Computed values

Compound, Space group, Method, Result
B4Te3SeS4, P1, DFT-r2SCAN, "mean clamped-ion dielectric constant 5.201; n_avg (long-wavelength limit, mean over directions) 2.281"
BeSeO, P2₁3, DFT-PBEsol, "mean clamped-ion dielectric constant 10.91; n_avg (long-wavelength limit, mean over directions) 3.303; extraordinary minus ordinary refractive index 0.000"